First-principles data

Q: What does PET-MAD-S 1.6 (machine-learned potential) give for the Pb1 Sr1(010) surface [#63] (12.4 Å film)?
A: The surface energy is 0.34 J/m².

Task: estimate the DFT-PBEsol result for the Bi1 Cu1 O1 Te1(100) surface [#129] (8.0 Å film).
Answer: surface energy 0.40 J/m²

Task: estimate the DFT-PBE result for Br9 Cs3 Pb2 Sn1 [#164].
Answer: volume 42.5 Å³ per atom

Task: estimate the DFT-PBE result for Co1 Mg3 O5 Zn1 [#44].
Answer: net magnetic moment 0.30 μB per atom

Q: What does DFT-PBEsol give for a Se_I center in a sheet of I2 Zn1 (1 in 24)?
A: The electron affinity is 5.25 eV.

Task: estimate the PBE0+D4 result for the Ga1 In1 O4 Zn1(11-20) surface [#160] (8.4 Å film) (remark: doubtful: the cell's symmetry or starting geometry may have kept it from a lower structure).
Answer: ionization potential 7.49 eV

Q: What does PBE+D3(BJ) give for an isolated sheet of CdI2-type MgI2 (2 layers)?
A: The mean electron effective mass is 0.42 electron masses.

Task: estimate the DFT-PBE result for face-centered cubic Au.
Answer: density of states within about 0.2 eV of the Fermi level 0.285 states/eV per atom and mean Fermi velocity 13.33 10⁵ m/s

Task: estimate the DFT-PBE result for the (100) surface of Sr2MgWO6 [I4/m] (8.3 Å film).
Answer: ionization potential 5.41 eV

Q: What does rev-vdW-DF2 give for a V_Si (q = 0) center (next to 9 Si, 3 Ti and 2 W) in Si4 Ti1 W1 [#22] (36-atom cell)?
A: The density of states within about 0.4 eV of the Fermi level is 0.335 states/eV per atom.

Task: estimate the PET-MAD-S 1.6 (machine-learned potential) result for a Zn_Ga center (site 2 of 2) in ordered Ga0.75Al0.25As [#25] (1 in 12).
Answer: substitution energy 0.48 eV

Task: estimate the DFT (LDA) result for the Mn3 S2 Se1(010) surface [#71] (4.9 Å film) (remark: doubtful).
Answer: density of states within about 0.2 eV of the Fermi level 0.790 states/eV per atom

Q: What does DFT-PBEsol give for a Nb_Pd (q = 0) center (site 2 of 2) in α-NbPd3 (36-atom cell)?
A: The density of states within about 0.4 eV of the Fermi level is 0.632 states/eV per atom.

Task: estimate the WC result for the LiNbO3-type LiTaO3(11-20) surface (5.2 Å film) (remark: doubtful: it includes the strain energy of another functional's geometry).
Answer: surface energy 1.26 J/m²

Q: What does DFT (r2SCAN) give for the 6R-CaSi2(11-20) surface (9.7 Å film)?
A: The work function is 3.71 eV.

Q: What does BLYP give for Ag3 Cu2 Ni3 Sn4 [#10] (remark: doubtful: it relaxed to a cell whose proportions differ from the given one's by over 8%)?
A: The volume is 19.0 Å³ per atom.